Simulation summary

* CaLaCuGe$_{3}$ [Fmmm]: r²SCAN CIELAB lightness L* 74, a* -1, CIELAB b* (+ yellow, − blue) 0.00, CIELAB chroma C* 1
* ordered Hg$_{0.5}$Cd$_{0.5}$Te$_{0.5}$Se$_{0.5}$ [R3m]: r2SCAN+rVV10 CIELAB lightness L* 64, a* -3, CIELAB b* (+ yellow, − blue) -1, CIELAB chroma C* 4
* La$_{3}$Cu$_{4}$Sb$_{4}$O$_{2}$ [I4/mmm]: r²SCAN CIELAB lightness L* 75, a* 1, CIELAB b* (+ yellow, − blue) 3, CIELAB chroma C* 3
* MgSn$_{5}$ [C2/m]: r²SCAN CIELAB lightness L* 94, a* 0.00, CIELAB b* (+ yellow, − blue) 0.00, CIELAB chroma C* 0.00
* AuNb$_{2}$S$_{6}$ [C2/m]: r2SCAN+rVV10 CIELAB lightness L* 65, a* -1, CIELAB b* (+ yellow, − blue) -2, CIELAB chroma C* 2
* LaPdAu2 [Cmcm]: r²SCAN CIELAB lightness L* 75, a* 2, CIELAB b* (+ yellow, − blue) 1, CIELAB chroma C* 2
* Y$_{3}$SiS$_{2}$ [P$\bar{3}$m1]: r²SCAN CIELAB lightness L* 65, a* 3, CIELAB b* (+ yellow, − blue) 6, CIELAB chroma C* 7
* NiRhCu$_{4}$ [P4/mmm]: r²SCAN CIELAB lightness L* 84, a* 0.00, CIELAB b* (+ yellow, − blue) 5, CIELAB chroma C* 5